Computed values

Calculations on a C atom (in a molecule with no bond to the surface; bonded to H, 2 C and Hf; one of 10 alike) of intact adsorbed HfCp2Me2 on non-crystalline Al2O3 carrying 7.2 OH per nm² of surface (coverage 0.90 per nm²) with r2SCAN on r2SCAN+rVV10 geometries (remark: one small patch, and a learned potential made the glass; the surface is metastable, as it has a lower form) yield a ground-state partial charge on C from Bader analysis of -0.26 e, a final-state partial charge on C from Bader analysis, including the charge of the core hole of -1.29 e, a number of electrons gained by the adsorbate on core-hole formation from Bader analysis, which overestimates the charge transfer of 0.06 and a range of initial-state C 1s core-level shifts among like atoms (max − min) of 0.22 eV. With r2SCAN on r2SCAN+rVV10 geometries, we obtain for a C atom (in C8H20N2Si; bonded to 2 H, N and C; C-N 1.50 Å, C-C 1.52 Å; one of 2 alike) of reacted SiH2(NEt2)2 (split into C8H20N2Si (on O and Ru) and 2 × H (on Ru)) on Ru(0001)-(2×2) with 0.25 ML of O in hcp sites (coverage 0.57 per nm²) (remark: other products may be lower) a ground-state partial charge on C from Bader analysis of 0.33 e, a final-state partial charge on C from Bader analysis, including the charge of the core hole of -0.78 e, a number of electrons gained by the adsorbate on core-hole formation from Bader analysis, which overestimates the charge transfer of 0.43 and a range of initial-state C 1s core-level shifts among like atoms (max − min) of 0.45 eV. With r2SCAN on r2SCAN+rVV10 geometries, we obtain for a C atom (in CHO2; bonded to H and 2 O) of reacted HCOOH (split into CHO2 (on Hf) and H (on O)) on bare monoclinic HfO2(001) (coverage 0.95 per nm²) (remark: the surface is metastable, as it has a lower form; other products may be lower) a ground-state partial charge on C from Bader analysis of 1.69 e. With r2SCAN on r2SCAN+rVV10 geometries, we obtain for a C atom (bonded to 3 C and Ru) of intact adsorbed (2,4-dimethylpentadienyl)(ethylcyclopentadienyl)ruthenium on clean (110) surface of tungsten (coverage 0.88 per nm²) (remark: partly dissociated, with a bond stretched by over 18%; a charge-transfer final state, so the main line may lie higher) a final-state partial charge on C from Bader analysis, including the charge of the core hole of -1.22 e and a number of electrons gained by the adsorbate on core-hole formation from Bader analysis, which overestimates the charge transfer of 0.85. Calculations on a C atom (bonded to H and 2 C, and to Co of the surface) of intact adsorbed MgCp2 on clean (0001) surface of cobalt (coverage 1.19 per nm²) with r2SCAN on r2SCAN+rVV10 geometries (remark: partly dissociated, with a bond stretched by over 18%; at best metastable, as a reacted form is lower) yield a ground-state partial charge on C from Bader analysis of -0.24 e, a final-state partial charge on C from Bader analysis, including the charge of the core hole of -1.23 e and a number of electrons gained by the adsorbate on core-hole formation from Bader analysis, which overestimates the charge transfer of 0.65. With r2SCAN on r2SCAN+rVV10 geometries, we obtain for a C atom (bonded to H and 2 C; one of 3 alike) of intact adsorbed pyridine on AlN(0001) surface with three F atoms per four surface Al atoms (coverage 1.00 per nm²) (remark: the slab has an unscreened polarization field; a bond of the surface opens) a ground-state partial charge on C from Bader analysis of 0.16 e, a final-state partial charge on C from Bader analysis, including the charge of the core hole of -1.23 e, a number of electrons gained by the adsorbate on core-hole formation from Bader analysis, which overestimates the charge transfer of 0.12 and a range of initial-state C 1s core-level shifts among like atoms (max − min) of 0.42 eV. With r2SCAN, we obtain for Pt_Si in 4H-silicon carbide (4H polytype, charge +2, on the Si site with 4 C at 1.89 to 1.90 Å, atom: C with 3 Si at 1.91 to 1.92 Å and 1 Pt at 2.00 Å, 2.0 Å from the defect) a ground-state q_Bader(C) of -1.93 e and a Bader charge difference Δq of C (defective minus pristine crystal) of 0.80 e. Calculations on a C atom (bonded to 3 C) of intact adsorbed Ru(EtCp)2 on clean β-Si3N4(0001) surface (coverage 0.67 per nm²) with r2SCAN on r2SCAN+rVV10 geometries (remark: the surface is metastable, as it has a lower form; partly dissociated, with a bond stretched by over 18%) yield a ground-state partial charge on C from Bader analysis of -0.08 e. With r2SCAN, we obtain for a nearest-neighbor C_O–Be_Ga pair in β-gallia (charge +3, on the Ga site with 6 O at 1.94 to 2.07 Å and the O site with 4 Ga at 1.87 to 2.07 Å, atom: C with 2 O at 1.30 Å and 1 Ga at 2.07 Å, part of the defect) a ground-state q_Bader(C) of 1.27 e. Calculations on a C atom (bonded to 2 H, C and S) of intact adsorbed EtSH on clean (111) surface of platinum (coverage 0.94 per nm²) with r2SCAN on r2SCAN+rVV10 geometries yield a ground-state partial charge on C from Bader analysis of -0.11 e, a final-state partial charge on C from Bader analysis, including the charge of the core hole of -1.08 e and a number of electrons gained by the adsorbate on core-hole formation from Bader analysis, which overestimates the charge transfer of 0.55. Calculations on a C atom (in C2H5S; bonded to 3 H and C) of reacted EtSH (split into C2H5S (on Zn) and H (on O)) on clean wz-ZnO(10-10) surface (coverage 0.75 per nm²) with r2SCAN on r2SCAN+rVV10 geometries (remark: other products may be lower) yield a ground-state partial charge on C from Bader analysis of -0.01 e, a final-state partial charge on C from Bader analysis, including the charge of the core hole of -1.11 e and a number of electrons gained by the adsorbate on core-hole formation from Bader analysis, which overestimates the charge transfer of 0.17. Calculations on a C atom (in C4H13HfO4; bonded to 3 H and O; C-O 1.40 Å; one of 3 alike) of reacted Hf(OMe)4 (turned into C4H13HfO4 (with H from the slab, on O)) on a-SiO2 carrying 2.1 trimethylsilyloxy groups and 2.1 OH per square nanometre (coverage 0.69 per nm²) with r2SCAN on r2SCAN+rVV10 geometries (remark: one small patch, and a learned potential made the glass; the surface is metastable, as it has a lower form; other products may be lower) yield a ground-state partial charge on C from Bader analysis of 0.59 e, a final-state partial charge on C from Bader analysis, including the charge of the core hole of -0.53 e, a number of electrons gained by the adsorbate on core-hole formation from Bader analysis, which overestimates the charge transfer of 0.10 and a range of initial-state C 1s core-level shifts among like atoms (max − min) of 0.21 eV. With r2SCAN on r2SCAN+rVV10 geometries, we obtain for a C atom (in C3H7O; bonded to 3 H and C; one of 2 alike) of reacted Ti(OiPr)4 (split into C9H21O3Ti (on Mo and O) and C3H7O (on Mo)) on Mo(110) surface with a 1/2 ML (2×1) oxygen overlayer in threefold sites (coverage 0.55 per nm²) (remark: other products may be lower) a ground-state partial charge on C from Bader analysis of -0.04 e, a final-state partial charge on C from Bader analysis, including the charge of the core hole of -1.13 e and a number of electrons gained by the adsorbate on core-hole formation from Bader analysis, which overestimates the charge transfer of 0.35. With r2SCAN, we obtain for cleavage through a sheet of C on N sites in the (100) plane of titanium mononitride in Fm-3m (2.79 C per nm² or 1 per 4 primitive cells of the plane, neutral cell, cut between atomic planes 2.12 Å apart, with Ti and N outermost on both sides, with C on the relaxed surface after cleaving) a partial charge on carbon from Bader analysis of -1.87 e, a shortest carbon-titanium distance of 2.118 angstrom and a vertical position of C with respect to the outermost host atom (positive outward) of 0.05 angstrom. Calculations on a C atom (bonded to H, 2 C and Co; one of 5 alike) of intact adsorbed CoCp(CO)2 on Ir(111), with a quarter layer of O in fcc hollows (2×2) (coverage 0.98 per nm²) with r2SCAN on r2SCAN+rVV10 geometries (remark: at best metastable, as a reacted form is lower; a bond of the surface opens) yield a ground-state partial charge on C from Bader analysis of -0.09 e and a range of initial-state C 1s core-level shifts among like atoms (max − min) of 0.12 eV. Calculations on a C atom (in C8H26N4Zr; bonded to 3 H and N; one of 8 alike) of reacted Zr(NMe2)4 (turned into C8H26N4Zr (with H2 from the slab, on O)) on hydroxylated (001) surface of anatase TiO2 with 4.7 terminal OH groups per nm² (coverage 0.78 per nm²) with r2SCAN on r2SCAN+rVV10 geometries (remark: the real surface's full reconstruction is left out; other products may be lower) yield a ground-state partial charge on C from Bader analysis of 0.28 e, a final-state partial charge on C from Bader analysis, including the charge of the core hole of -0.79 e, a number of electrons gained by the adsorbate on core-hole formation from Bader analysis, which overestimates the charge transfer of 0.10 and a range of initial-state C 1s core-level shifts among like atoms (max − min) of 0.54 eV. Calculations on a C atom (in C5H12CuNO; bonded to H, O and 2 C) of the adsorbed product of the step Si-H* + Cu(dmap)2 → Si-Cu(dmap)* + Hdmap (dmap = 1-dimethylamino-2-propoxo) on Si(100)-(2×1), with one H on each dimer atom (coverage 0.85 per nm²) with r2SCAN on r2SCAN+rVV10 geometries (remark: the product may have lower forms) yield a ground-state partial charge on C from Bader analysis of 0.64 e, a final-state partial charge on C from Bader analysis, including the charge of the core hole of -0.50 e and a number of electrons gained by the adsorbate on core-hole formation from Bader analysis, which overestimates the charge transfer of 0.25. With r2SCAN, we obtain for a nearest-neighbor C_O–Al_Zr pair in monoclinic zirconium oxide in P21/c (charge +1, on the O site with 3 Zr at 2.05 to 2.16 Å, atom: C with 2 O at 1.44 to 1.49 Å, 1 Al at 1.92 Å and 1 Zr at 2.39 Å, part of the defect) a ground-state q_Bader(C) of -0.07 e. With r2SCAN on r2SCAN+rVV10 geometries, we obtain for a C atom (in C4H10AlO; bonded to H, O and 2 C) of the adsorbed product of the step O-H* + AlMe2(OiPr) → O-AlMe(OiPr)* + CH4 on OH- and H-passivated Ge(100)-2×1 (one of each per dimer, OH lining one side of the row and H the other) (coverage 0.78 per nm²) (remark: the product may have lower forms) a ground-state partial charge on C from Bader analysis of 0.63 e, a final-state partial charge on C from Bader analysis, including the charge of the core hole of -0.50 e and a number of electrons gained by the adsorbate on core-hole formation from Bader analysis, which overestimates the charge transfer of 0.10.